Simulation summary

Crystal & Symmetry & System & Functional & Remark & Result \\
\hline
Ta2Se & P4/nmm & Mg substituting for Ta (13-fold site), 1 in 16 & HSE06+D3(BJ) & - & DOS near E$_{F}$ (about ±0.4 eV) 0.314 states/eV per atom \\
NbW2S3Se3 & P3m1 & neutral W vacancy (site 2 of 2), 36-atom cell & MS-B86bl & doubtful: the cells may differ in a second way, such as a distortion that only some of them made, so their differences needn't come from the stated change & DOS near E$_{F}$ (about ±0.4 eV) 0.449 states/eV per atom \\
WTiC$_{2}$ (tungsten titanium carbide) & #25 & substitutional zirconium on the titanium site (ZrTi), 1 out of 8 & DFT-HSE06 & doubtful: the cell isn't fully relaxed & DOS near E$_{F}$ (about ±0.4 eV) 0.451 states/eV per atom \\
TiCo3 & P63/mmc & (0001) surface, 6.2 Å film & PBEsol+SOC & - & magnetic moment 0.74 μB per atom \\